Computed values

crystal  space group  case  functional  remark  result
S out-diffusion at the Rh(100) surface  -  1.7 S atoms/nm², from its most stable site 2.15 to 4.3 Å deep to that on the surface  RPBE + harmonic transition-state theory on rescaled rev-vdW-DF2 geometries and vibrations  not checked against measurements; the saddle leads to a state with a displaced host atom  log₁₀(k/s⁻¹) at 200 °C 10.0; log₁₀(k/s⁻¹) at 300 °C 10.6; log₁₀(k/s⁻¹) at 400 °C 11.0
NH3-mediated hydrolytic cleavage of the Si–Si bond of the silicon model cluster SiHF2-SiH3 in water  -  3 further explicit waters, etchant at 1 mol/L, associative path  ωB97M-V/SMD//B3LYP-D4  this method missed its lab check  G(product complex) − G(separated reactants) at 25 °C -142.6 kJ/mol
Ir(cod)Cp adsorbed on Ir(111) precovered with 5.6 CO per nm²  -  1.61 nm² cell, cod: 1,5-cyclooctadiene  RPBE//rev-vdW-DF2  the same calculation in rev-vdW-DF2 missed its lab check on clean surfaces  formation energy (against Ir(cod)Cp(g)) 0.95 eV; adsorption energy relative to that on the clean surface (positive = destabilized) 0.45 eV
ordered Hf0.5Zr0.5O2  Pc  (W_Hf–Sr_Hf) defect complex, an ordered alloy, in its lowest form at each charge  DFT-r2SCAN  the supercell may bias an open shell's anisotropy; not checked against measurements  min eig(P_ij), elastic dipole tensor, q = -1, E_F − E_VBM = 0 (positive for expansion) 9.9 eV; intermediate principal value of the elastic dipole tensor (positive = expansive) for charge state -1, Fermi level at the VBM 14.3 eV; largest principal value of the elastic dipole tensor in charge state -1 with the Fermi level at the VBM (positive for lattice expansion) 19.0 eV
Mo(110) with half a monolayer of O adsorbed at three-fold hollows in a (2×1) pattern  -  surface Mo atom (bonded to O and 10 Mo, and to N of the adsorbate; 0.9 Å below the adsorbate-free surface's top heavy atom) beside the adsorbed product of the step SiH3(NiPr2) → SiH3* + NiPr2*, coverage 0.89 per nm²  PBEsol ΔSCF on r²SCAN+rVV10 geometries  its lab check passed, but had no case like this; the product may have lower forms  BE(Mo 3d5/2) relative to the Fermi edge with single-line experimental calibration 228.17 eV; ΔBE(Mo 3d5/2) vs. the substrate peak 0.27 eV
aqueous etching of the B–O linkage of the cluster B(OH)F-OSi(OH)3, modelling borosilicate glass, by HF in combination with HCl  -  3 further explicit waters, etchant at 1 mol/L, its parts already together, associative path  ωB97M-V/SMD//B3LYP-D4  this method missed its lab check; the change with temperature is unreliable; rough, as its top isn't a saddle  overall free-energy barrier ΔG‡ (80 °C, largest climb from the reactants or any earlier minimum, even an off-pathway one) 39.8 kJ/mol; common logarithm of the transition-state theory (TST) rate per bond per second with 1 molar pre-associated etchant at 80 °C 7.0
non-crystalline In–Ga–Zn oxide with [In]:[Ga]:[Zn] = 1:3:2  -  Ga atom (bonded to 4 O; 2.08 Å from the defect) at an O vacancy (charge +2; the missing O was bonded to 3 Ga; nearest metals Ga at 1.9 Å, Ga at 2.1 Å, Ga at 2.4 Å, Ga at 3.3 Å and Ga at 3.3 Å)  HSE06 on r²SCAN geometries  such values missed their lab check; a learned potential made the glass; includes a lasting rearrangement of the glass  C_Q (e²qQ/h) of ⁷¹Ga 30.6 MHz
zinc-blende SiGe  F-43m  Sb on Si's site next to a vacancy of Si, an ordered alloy, net spin 1 μB at charge 0 and 2 μB at charge -1  HISS  the same atoms are lower as another defect; the spin is unsure; such values missed their lab check  0 K emission peak width (FWHM) for capture of a CBM electron by the 0 charge state 0.09 eV
baddeleyite-type HfO2  -  (Ti_Hf–Mg_Hf) defect complex, net spin 0 μB at charge 0 and 1 μB at charge -1, in a metastable form at charge -1  DFT-HSE06  one charge is never the lowest (negative U); such energies were too low in their lab check  vertical photoluminescence energy for electron capture at charge 0 0.88 eV; vertical defect-to-conduction-band transition energy, initial charge -1 3.11 eV
m-ZrO2  -  Au_Zr defect, net spin 1 μB at charge +2 and 0 μB at charge +1, in a metastable form at charge +1  DD-r²SCAN  the host also self-traps holes; such values missed their lab check  vertical excitation energy from the VBM to the defect level, initial charge state +2 2.02 eV
tetragonal P42/nmc Hf0.5Zr0.5O2 with Lu substituting 6.25% of the cation sites and charge-compensating vacancies on 1.56% of the O sites  -  clamped to the polar phase's (111) plane at +2% biaxial strain, in its own lowest orientation, one quasi-random Hf15Zr15Lu2O63 cell  DFT-r2SCAN  the same calculation in r2SCAN+rVV10 missed its lab check; the tetragonal cell is distorted, and is tetragonal only on average  energy above the polar Pca2_1 film 12.1 meV per formula unit
gaseous Ni(OH)(iPr-amd)  -  name: (N,N'-diisopropylacetamidinato)(hydroxo)nickel  ωB97X-D3(BJ)  -  ZPVE 7.036 eV